Calculated properties

When a Co<sub>3</sub>Ge<sub>3</sub>Ti<sub>2</sub>W(010) slab (Amm2, orthorhombic) (d<sub>slab</sub> = 20.9 Å) is calculated with HSEsol (remark: doubtful), the work function is 3.90 eV.